[GGA-PBE] SnC9Si6 (P3m1): theoretical band gap = 0.00 eV
[WC] Pt2SeTe3 (Pm): theoretical band gap = 0.00 eV
[GGA-PBEsol] Bi2Sb4Se6Te3, 2D form, isotropic in-plane strain of +2.4%: theoretical band gap = 0.54 eV
[PBEsol+U] AgInCr2O8 (I-4) (remark: doubtful): theoretical band gap = 0.37 eV
[GGA-PBE] Sn8S3Se3Te2 (Pm): theoretical band gap = 0.35 eV
[GGA-PBE] GeSiO4 (C2221), +2% uniaxial strain along [001], other dimensions held: theoretical band gap = 4.23 eV
[HSE06@PBE] SnPbCd2Zn4Te8 (Pm), -2.4% biaxial strain in the (010) plane: theoretical band gap = 1.39 eV
[GFN1-xTB (tight binding)] 21R-SiC, (0001) biaxial strain, ε = +1.2%: theoretical band gap = 2.15 eV [measured: unstrained SiC (21R, R3m): band gap = 2.86 eV (exciton energy gap, at 4.2 or 6 K)]
[GGA-PBE] CrVSe4 (Imma), at a pressure of 1 GPa: theoretical band gap = 0.00 eV
[GGA-PBE] Ge3Si3N8 (Imm2): theoretical band gap = 2.10 eV
[GGA-PBEsol] zinc-blende ZnS, +2% uniaxial deformation along [111], cell otherwise fixed: theoretical band gap = 1.96 eV [measured: unstrained ZnS (sphalerite, F-43m): band gap = 3.54 eV (298 K)]
[HSE] SnWO5 (Pmc21), (100) biaxial strain, ε = +3%: theoretical band gap = 3.64 eV